First-principles data

## P substitution for Ni at the (110) TB in MnP-type NiSi, substituting for Ni 1.3 Å from the boundary plane, one solute atom per 0.68 nm²
r²SCAN results
remark: not checked against measurements
segregation energy from a substitutional site in bulk NiSi (negative if bound): -0.22 eV